Calculated properties

RPBE//rev-vdW-DF2 gives N$_2$O* → NO* + N* on Ir(111) precovered with 9.7 O/nm² (surface cell area 1.03 nm²) (remark: the layer rearranges into a higher form than its reference, and a lower one may exist; the search may have missed a lower arrangement of the layer; the reactant is unbound in this method, so this means little) an activation energy from the adsorbed reactant of 1.83 eV. HSE06 hybrid DFT predicts that the $\mathrm{Sc_{Si}}$–$\mathrm{B_{Si}}$ pair in 4H-silicon carbide [P6$_3$mc] (most favourable atomic arrangement for each defect charge) (remark: the pair may not be bound; not checked against measurements) has a minimum principal component of the elastic dipole tensor, charge state -2, Fermi level at the valence band maximum (positive for expansion) of 4.8 eV, a P$_2$ (principal elastic dipole components ordered P$_1$ ≤ P$_2$ ≤ P$_3$, positive = expansive), q = -2, E$_F$ = E$_{VBM}$ of 4.9 eV and a maximum eigenvalue of the elastic dipole tensor P$_{ij}$ for q = -2 and E$_F$ = E$_{VBM}$ (positive = expansive) of 6.5 eV.